Simulation summary

Q: What does r²SCAN+rVV10 give for the etch step (*O)3SiF + HF(g) + H2O(g) → (*O)2SiF2 + *OH + H2O(g) (HF breaking the Si-O back bond, with H2O as the proton's relay) on a-SiO2 with a free-OH surface coverage of 1.4 groups/nm² (Si center, neighbors before reaction F (1.58 Å), O (1.63 Å), O (1.63 Å) and O (1.65 Å), scission of the 1.65 Å bond, 1.45 nm² cell) (remark: one patch of a glass that a learned potential made; one site of one small amorphous model; other bonds change too; the saddle covers only part of the step; the surface is metastable, as it has a lower form)?
A: The lower bound on the transition state's imaginary frequency is 269 cm-1.